Calculated properties

Calculations on gaseous AsI3⁺ (doublet, cation of: arsenic triiodide) with ωB97X-D3(BJ) yield a central atom–ligand distance d(As–I) of 2.434 angstrom, a smallest ∠(I–As–I) of 110 ° and a θ_max(I–As–I) of 111 °.